Q: What does r2SCAN+rVV10 give for La2GeS (space group R-3m)?
A: The 5d-projected local density of states at the Fermi level per eV per lanthanum atom is 0.18, the 4f-projected local density of states at the Fermi level per eV per lanthanum atom is 0.046, the 4s-projected local density of states at the Fermi level per eV per germanium atom is 0.00, the 4p-projected local density of states at the Fermi level per eV per germanium atom is 0.39 and the 3p-projected local density of states at the Fermi level per eV per sulfur atom is 0.050.

Task: estimate the r²SCAN result for In₂Y₆BO (space group Fm3̄m).
Answer: 4d-projected local density of states at the Fermi level per eV per yttrium atom 0.54, 5s-projected local density of states at the Fermi level per eV per indium atom 0.001, 5p-projected local density of states at the Fermi level per eV per indium atom 0.018, 2p-projected local density of states at the Fermi level per eV per boron atom 0.039 and 2p-projected local density of states at the Fermi level per eV per oxygen atom 0.019

Task: estimate the r2SCAN+rVV10 result for Ag₅Si₂Te₇ (space group C2).
Answer: 4d-projected local density of states at the Fermi level per eV per silver atom 0.21, 3p-projected local density of states at the Fermi level per eV per silicon atom 0.037, 5s-projected local density of states at the Fermi level per eV per tellurium atom 0.004 and 5p-projected local density of states at the Fermi level per eV per tellurium atom 0.69

Task: estimate the r²SCAN result for NiCo₂Zr₅ (space group I4/mcm).
Answer: 4d-projected local density of states at the Fermi level per eV per zirconium atom 1.07, 3d-projected local density of states at the Fermi level per eV per cobalt atom 0.86 and 3d-projected local density of states at the Fermi level per eV per nickel atom 0.64

Task: estimate the r²SCAN result for Ga₄Au₃IrY₂ (space group P4̄m2).
Answer: 4d-projected local density of states at the Fermi level per eV per yttrium atom 0.79, 5d-projected local density of states at the Fermi level per eV per iridium atom 0.57, 5d-projected local density of states at the Fermi level per eV per gold atom 0.11, 4s-projected local density of states at the Fermi level per eV per gallium atom 0.031 and 4p-projected local density of states at the Fermi level per eV per gallium atom 0.33

Q: What does r²SCAN give for RhNb₂Ti₃ (space group Cmmm)?
A: The 3d-projected local density of states at the Fermi level per eV per titanium atom is 1.01, the 4d-projected local density of states at the Fermi level per eV per niobium atom is 1.07 and the 4d-projected local density of states at the Fermi level per eV per rhodium atom is 0.22.

Q: What does r²SCAN give for SrBa₂Ge₆ (space group Immm)?
A: The 5d-projected local density of states at the Fermi level per eV per barium atom is 0.22, the 4d-projected local density of states at the Fermi level per eV per strontium atom is 0.40, the 4s-projected local density of states at the Fermi level per eV per germanium atom is 0.006 and the 4p-projected local density of states at the Fermi level per eV per germanium atom is 0.27.

Task: estimate the r²SCAN result for Ba3Zn4Ge4 (space group Immm).
Answer: 5d-projected local density of states at the Fermi level per eV per barium atom 0.35, 3d-projected local density of states at the Fermi level per eV per zinc atom 0.006, 4s-projected local density of states at the Fermi level per eV per germanium atom 0.006 and 4p-projected local density of states at the Fermi level per eV per germanium atom 0.22